Simulation summary

[PBEsol] ordered InP0.375As0.625 (Pm), Pm site ordering, fraction of unlike pairs = 33%: total energy with respect to the Pm configuration with 46% unlike-atom pairs = -0.101 meV/atom